Calculated properties

When KGaO2 [I-42d] is calculated with HSE06 hybrid DFT, the theoretical Eg is 4.85 eV.